Simulation summary

With r²SCAN, we obtain for tetragonal WRu$_{3}$Si$_{2}$ (P4/mmm) a cell volume per atom of 13.1 Å^3/atom.
Calculations on monoclinic MgCd$_{2}$S$_{2}$Te (Cm) with GGA-PBEsol yield a cell volume per atom of 27.1 Å^3/atom.
With r²SCAN+D3(BJ)-ATM, we obtain for GaAl2AsSb2 (I-4m2) a cell volume per atom of 26.6 Å^3/atom.
With rigid-ion Morse (force field), we obtain for monoclinic MgZnGe$_{4}$O$_{10}$ (C2) a cell volume per atom of 11.3 Å^3/atom.
With PET-MAD-S 1.6 (machine-learned potential), we obtain for Cu2HgGeS3Te (Cm) a cell volume per atom of 21.9 Å^3/atom.
Calculations on rhombohedral In$_{8}$Se$_{7}$S (R3m) with rev-vdW-DF2 yield a cell volume per atom of 29.7 Å^3/atom.
Calculations on cubic VMnCoSi (F$\bar{4}$3m) with PET-OMat-S (machine-learned potential) yield a cell volume per atom of 11.3 Å^3/atom.
Calculations on monoclinic BeHg$_{3}$S$_{2}$Te$_{2}$ (Cm) with GGA-PBEsol yield a cell volume per atom of 26.5 Å^3/atom.
With PET-OMat-S (machine-learned potential), we obtain for hexagonal CeAgPb (P6$_{3}$mc) a cell volume per atom of 27.2 Å^3/atom.
With LDA, we obtain for orthorhombic Hf$_{2}$ZrTiO$_{8}$ (Imm2) a cell volume per atom of 11.7 Å^3/atom.
With PET-MAD-S 1.6 (machine-learned potential), we obtain for TiAuGa2 (P4/mmm) a cell volume per atom of 15.8 Å^3/atom.
Calculations on tetragonal CeSeCl (P4/nmm) with GGA-PBEsol yield a cell volume per atom of 23.2 Å^3/atom.